Computed values

Task: estimate the r2SCAN+U result for monoclinic Ti3V2O9 (C2/c, no. 15).
Answer: distance between the nearest vanadium and oxygen atoms 1.88 Å and distance between the nearest titanium and oxygen atoms 1.90 Å

Task: estimate the r2SCAN+rVV10 result for Ba4PtN (C2/m).
Answer: distance between the nearest barium and nitrogen atoms 2.71 Å and distance between the nearest barium and platinum atoms 3.00 Å

Task: estimate the r2SCAN result for tetragonal Ag6SiO4(SO4) (I41/amd, no. 141).
Answer: distance between the nearest sulfur and oxygen atoms 1.48 Å, distance between the nearest silicon and oxygen atoms 1.64 Å and distance between the nearest silver and oxygen atoms 2.19 Å

Task: estimate the r2SCAN+rVV10 result for monoclinic RbPaI6 (C2/m, no. 12).
Answer: distance between the nearest protactinium and iodine atoms 2.93 Å and distance between the nearest rubidium and iodine atoms 3.69 Å

Q: What does r2SCAN give for monoclinic tungsten trioxide (P21/c, no. 14)?
A: The distance between the nearest tungsten and oxygen atoms is 1.76 Å.

Q: What does r2SCAN+rVV10 give for trigonal Zr3TeCl7 (P3m1, no. 156)?
A: The distance between the nearest zirconium and chlorine atoms is 2.54 Å and the distance between the nearest zirconium and tellurium atoms is 2.82 Å.

Q: What does r2SCAN+rVV10 give for beta-gallium(II) sulfide?
A: The distance between the nearest gallium and sulfur atoms is 2.33 Å.

Task: estimate the r2SCAN+rVV10 result for C5H8NO8PSr2 (P-1).
Answer: distance between the nearest oxygen and hydrogen atoms 0.97 Å, distance between the nearest carbon and hydrogen atoms 1.09 Å, distance between the nearest carbon and oxygen atoms 1.25 Å, distance between the nearest carbon and nitrogen atoms 1.46 Å, distance between the nearest phosphorus and oxygen atoms 1.52 Å and distance between the nearest strontium and oxygen atoms 2.47 Å

Task: estimate the r2SCAN+rVV10 result for triclinic NaAg2IrBr8 (P-1, no. 2).
Answer: distance between the nearest iridium and bromine atoms 2.48 Å, distance between the nearest silver and bromine atoms 2.57 Å and distance between the nearest sodium and bromine atoms 2.90 Å

Task: estimate the r2SCAN result for Rb2TbYO4 (P-3m1).
Answer: distance between the nearest terbium and oxygen atoms 2.32 Å, distance between the nearest yttrium and oxygen atoms 2.32 Å and distance between the nearest rubidium and oxygen atoms 2.91 Å

Q: What does r2SCAN+rVV10 give for monoclinic Pu(HF2)F3 (C2/c, no. 15)?
A: The distance between the nearest hydrogen and fluorine atoms is 1.13 Å and the distance between the nearest plutonium and fluorine atoms is 2.04 Å.

Task: estimate the r2SCAN+rVV10 result for tetragonal BaCaRh2Ge2 (P4mm, no. 99).
Answer: distance between the nearest rhodium and germanium atoms 2.46 Å, distance between the nearest calcium and rhodium atoms 3.07 Å and distance between the nearest barium and germanium atoms 3.34 Å

Q: What does r2SCAN+rVV10 give for GdPSeS3 (P21/m)?
A: The distance between the nearest phosphorus and sulfur atoms is 2.00 Å, the distance between the nearest phosphorus and selenium atoms is 2.23 Å and the distance between the nearest gadolinium and sulfur atoms is 2.75 Å.

Q: What does r2SCAN give for perovskite YGaO3 (Pnma, no. 62)?
A: The distance between the nearest gallium and oxygen atoms is 1.98 Å and the distance between the nearest yttrium and oxygen atoms is 2.24 Å.

Q: What does r2SCAN give for alpha-quartz SiO2 (P3221)?
A: The distance between the nearest silicon and oxygen atoms is 1.61 Å.

Q: What does r2SCAN+U give for monoclinic Ti2V2O7 (C2/m, no. 12)?
A: The distance between the nearest titanium and oxygen atoms is 1.77 Å and the distance between the nearest vanadium and oxygen atoms is 1.98 Å.

Task: estimate the r2SCAN+rVV10 result for monoclinic MnTaTe4 (C2/m, no. 12).
Answer: distance between the nearest manganese and tellurium atoms 2.76 Å and distance between the nearest tantalum and tellurium atoms 2.78 Å

Task: estimate the r2SCAN result for tetragonal La5ScZn4 (P4/mmm, no. 123).
Answer: distance between the nearest lanthanum and zinc atoms 3.19 Å and distance between the nearest lanthanum and scandium atoms 3.50 Å

Task: estimate the r2SCAN result for CuWO3F2 (P21/m).
Answer: distance between the nearest tungsten and oxygen atoms 1.75 Å, distance between the nearest copper and oxygen atoms 1.87 Å and distance between the nearest copper and fluorine atoms 1.95 Å

Q: What does r2SCAN give for monoclinic Bi10Mo3O24 (C2, no. 5)?
A: The distance between the nearest molybdenum and oxygen atoms is 1.77 Å and the distance between the nearest bismuth and oxygen atoms is 2.08 Å.

Q: What does r2SCAN+rVV10 give for trigonal K2Pt(OH)6 (P-3, no. 147)?
A: The distance between the nearest oxygen and hydrogen atoms is 0.98 Å, the distance between the nearest platinum and oxygen atoms is 2.03 Å and the distance between the nearest potassium and oxygen atoms is 2.73 Å.

Task: estimate the r2SCAN+U+rVV10 result for TiBr2F (Immm).
Answer: distance between the nearest titanium and fluorine atoms 1.95 Å and distance between the nearest titanium and bromine atoms 2.59 Å

Q: What does r2SCAN give for rhombohedral MnGa (R-3m, no. 166)?
A: The distance between the nearest manganese and gallium atoms is 2.57 Å and the nearest-neighbour Mn–Mn distance is 2.61 Å.

Task: estimate the r2SCAN result for MoAl5 (R-3c).
Answer: nearest-neighbour Al–Al distance 2.71 Å and distance between the nearest molybdenum and aluminum atoms 2.71 Å